DFT results

orthorhombic BaIn (space group Cmcm) | r²SCAN | maximum phonon energy: 15 meV
cubic HfTi₃N₄ (space group Pm3̄m) | r²SCAN | maximum phonon energy: 90 meV
Pt2Ge (space group I4/mmm) | r²SCAN | maximum phonon energy: 32 meV
Ni2PdSb6 (space group P-31m) | r²SCAN | maximum phonon energy: 31 meV